Computed values

transition-state theory on rev-vdW-DF2//r²SCAN+rVV10 run on amorphous TiO2 surface with an OH density of 4.1 nm⁻², MoO2Cl2 adsorbed, 1.46 nm² supercell, gas pressure 10 Pa (remark: not checked against measurements; one patch of a glass that a learned potential made) finished: common logarithm of the fraction of sites occupied by the intact molecule at equilibrium at 250 °C, disregarding reactions = -5.1
DD-RSH-CAM run on zinc-blende BN, Mg_B defect (remark: not converged with the cell's size; this method missed its lab check) finished: transition level ε(+1/0) measured from the VBM = 0.48 eV, transition level ε(+1/0) measured down from the CBM = 6.06 eV
binary-encounter-Bethe (BEB) theory on Hartree-Fock orbitals with an ωB97M-V threshold run on gaseous IrOF2, name: difluorooxoiridium (remark: not checked against measurements; Hartree-Fock's electronic state may differ from DFT's) finished: maximum total ionisation cross section by electron impact = 7.38 Å², electron kinetic energy at the ionisation cross-section peak (E_peak) = 108 eV
LAK on r²SCAN geometries run on non-crystalline InGaZnO4 formed by cooling at 3 kelvin per picosecond, O atom (bonded to 2 In and 1 Ga at 1.81 to 2.19 Å), quenched sample no. 2, free of defects (remark: such values missed their lab check; a learned potential made the glass) finished: oxygen-17 quadrupolar coupling C_Q = 3.93 MHz
r²SCAN on rescaled PBEsol geometries run on Pt in Fm-3m, free-standing 0.64 nm diameter [110] nanowire, 6 atoms per repeat, 300 K, current along the wire (remark: not checked against measurements) finished: ballistic conductance Gb with EF shifted by -0.2 eV = 6.51 G₀, ballistic conductance Gb with EF shifted by -0.1 eV = 5.67 G₀, ballistic conductance Gb with EF shifted by +0.1 eV = 5.21 G₀, ballistic conductance Gb with EF shifted by +0.2 eV = 5.89 G₀
RPBE//rev-vdW-DF2 run on H-precovered Mo(110) (10.7 × 10¹⁴ H cm⁻²): H2* → 2 H*, supercell area of 1.12 nm² (remark: not checked against measurements; it may split as it lands) finished: ΔrE for separately adsorbed species = -1.05 eV
PBE0-D3(BJ)//ωB97X-D3(BJ) run on dissociative attachment process e + SbO2Br → Br + SbO2⁻ in the gas phase (remark: not checked against measurements) finished: 0 K thermochemical limit for the reaction = -1.34 eV
r²SCAN+rVV10 run on oxygen-deficient m-Hf0.5Zr0.5O2, S.G. P21/c, 6.25% of the oxygen sublattice vacant without charge compensation, stress-free, Hf16Zr16O60 SQS supercell, one configuration finished: beta angle of the monoclinic unit cell = 98.8 degrees, volume per cation = 34.25 Å3
r²SCAN-D4//ωB97X-D3(BJ) run on gas-phase addition pathway from WO2Cl2 + N2H4 to WO(NH2NH)(OH)Cl2 (remark: not checked against measurements) finished: ΔrH(298 K) = -67.2 kJ mol⁻¹
PBE0-D3(BJ)//ωB97X-D3(BJ) run on gas-phase dissociation Fe(chd)(CO)2 → Fe(CO)2 + chd, chd: 1,3-cyclohexadiene (remark: not checked against measurements; a ground state's spin is unsure) finished: bond dissociation energy (BDE) at 0 K = 1.80 eV
rev-vdW-DF2//r²SCAN+rVV10 run on a-Si3N4 surface bearing 4.3 NH2 groups and 4.3 NH groups per nm², reaction N-H* + Hf(NMe2)4 → N-Hf(NMe2)3* + HNMe2 (Hf(NMe2)4 = tetrakis(dimethylamido)hafnium) at a full inhibitor layer of trichloro(propyl)silane (bound by Si(nPr)Cl3 + H* → SiC3H7Cl2* + HCl; 2.6 per nm²), surface cell area 1.16 nm² (remark: not checked against measurements; its edge-sharing tetrahedra may be unusually reactive; one patch of a glass that a learned potential made; the separated products may be too high; the slab has a lower form) finished: ΔEr for non-interacting reactants going to non-interacting products = 0.30 eV
PBE0-D3(BJ)//ωB97X-D3(BJ) run on Ta(OH) + F⁻ channel of DEA to gaseous TaF(OH) (remark: not checked against measurements; a ground state's spin is unsure) finished: 0 K thermochemical limit for the reaction = 3.55 eV
DFT (LDA) run on wurtzite AlN with O on 6.25% of the anion sites and compensating vacancies on 2.08% of the cation sites, (0001) film at +3% biaxial strain, Al47N45O3 cell, single domain (remark: not checked against measurements) finished: elastic stiffness constant C11 = 329 GPa, elastic stiffness constant C12 = 99 GPa, elastic stiffness constant C13 = 110 GPa, elastic stiffness constant C33 = 257 GPa, elastic stiffness constant C44 = 122 GPa
DFT-r2SCAN run on Al3Sc in Pm-3m, Ti on Sc's site at the antiphase boundary on (111), with a shift of 1/2[1-10] (remark: not checked against measurements; the reference site may not be converged) finished: E_seg at the site nearest the fault plane, negative for binding = -0.256 eV, change in fault energy per 1% of sites, estimated for a dilute random solid solution = -2.6 mJ/m²
DFT-r2SCAN run on Ga diffusion along the Σ7(321)[-111] STGB in fcc Au (remark: this method missed its lab check) finished: energy of substitutional Ga above the most favourable Ga configuration there = 0.00 eV, energy difference between the substitutional Ga–vacancy pair on Au sites and the most stable state of Ga there = 0.31 eV, relative energy of the Ga interstitial or interstitialcy, referenced to the most stable Ga state there = 0.27 eV
PBEsol (partly with r²SCAN force constants) + T-matrix and Boltzmann transport run on hexagonal GaN, Si_i defect, charge +4, defect conc. 1E20 cm-3, w/o free-carrier scattering (remark: the same calculation in r2SCAN missed its lab check on dopants that give free carriers; the defect's scattering is probably a little low) finished: mean phonon relaxation rate due to defect scattering at 1 THz = 0.21 ns⁻¹, mean phonon relaxation rate due to defect scattering at 1.5 THz = 1.3 ns⁻¹, mean phonon relaxation rate due to defect scattering at 2 THz = 6.5 ns⁻¹, mean phonon relaxation rate due to defect scattering at 3 THz = 130 ns⁻¹, mean phonon relaxation rate due to defect scattering at 4 THz = 140 ns⁻¹, mean phonon relaxation rate due to defect scattering at 6 THz = 170 ns⁻¹
HSE06 ΔSCF on r²SCAN+rVV10 geometries run on amorphous SiO2 with 4.1 OH per nm², C atom (in C4H12N2Sn; bonded to 3 H and N; one of 4 alike) of the adsorbed product of the step O-H* + O-Sn(NMe2)3* → (O)2Sn(NMe2)2* + HNMe2 (earlier: Sn(NMe2)4 binds at O-H and loses NMe2 as HNMe2), coverage 0.69 per nm² (remark: not checked against measurements; one small patch, and a learned potential made the glass; the surface is metastable, as it has a lower form; the product may have lower forms) finished: ΔBE(C 1s) relative to C bound to 3 H and N in TDMASn vapor = 0.69 eV
PBE0-D3(BJ) run on gas-phase reaction Hf(NMe2)3(StBu) → Hf(NMe2)3 + StBu (remark: not checked against measurements) finished: bond dissociation enthalpy at 298 K = 390.3 kJ mol⁻¹, reaction entropy at 298 K and 1 bar = 188 J/(mol K)
detailed balance with unit sticking on rev-vdW-DF2 run on adsorbed SiF3I on Ni/Si-terminated NiSi(111) (remark: this method missed its lab check on binding energies) finished: base-10 logarithm of the desorption rate constant in s⁻¹ at 200 °C = 12.5, base-10 logarithm of the desorption rate constant in s⁻¹ at 300 °C = 13.1, base-10 logarithm of the desorption rate constant in s⁻¹ at 400 °C = 13.4
PBEsol on r²SCAN+rVV10 geometries run on Al in place of Zr paired with a vacancy of O at the 180° domain wall on (010) in polar orthorhombic (Pca21) ZrO2, with the tetragonal pattern reversed and the polar layers in register, which is locally Pbca, charge +1, defect at (0, 0, 0) and (0.25, -0.25, -0.25) of the non-polar parent's cell, 3-fold O site, one defect per 54 Å² of wall (remark: not checked against measurements; the defect partly reverses its neighbours; uncorrected for its images' field, which can attract the wall) finished: E_bind (defect–wall, positive when attractive) = -0.004 eV, unsigned energy difference of the defect between the two domains = 0.471 eV
DFT-HSE06 run on O vacancy near the amorphous HfO2/amorphous In3GaZn2O8 interface, in the amorphous In3GaZn2O8, 1.2 Å away from interface 1 (remark: one site in one model; a metastable level; the glass itself may hold the carrier; this method missed its lab check) finished: Et − Ev (+1/0), a-In3GaZn2O8 = 1.64 eV
DFT-r2SCAN run on amorphous In-Ga-Zn oxide (In:Ga:Zn = 2:2:1), In atom (bonded to 6 O; 2.90 Å from the defect) at interstitial H (charge +1; as a hydroxyl; nearest metals Ga at 2.5 Å, In at 2.7 Å, Ga at 2.8 Å, Zn at 2.8 Å and In at 2.9 Å) (remark: such values missed their lab check, which had only other elements; a learned potential made the glass) finished: indium-115 quadrupolar coupling C_Q = 93 MHz, ηQ = 0.56
PBEsol + Boltzmann transport with electron-phonon scattering run on B2 RhLu (remark: the same calculation in r2SCAN missed its lab check on Hall coefficients for a constant mean free path; may not be converged) finished: ordinary low-field Hall coefficient RH at 295 K (negative for electrons) = 1.07 ×10⁻¹⁰ m³/C, phonon-limited Hall mobility μH at 295 K = 28 cm² V⁻¹ s⁻¹
DFT-r2SCAN run on HfO2 in Pca21, C on Hf's site (remark: the spin is unsure) finished: number of unpaired electrons (q = +4) = 0.0, number of unpaired electrons (q = +3) = 1, number of unpaired electrons (q = +1) = 1, number of unpaired electrons (q = 0) = 0.0, number of unpaired electrons (q = -2) = 0.0, number of unpaired electrons (q = -3) = 1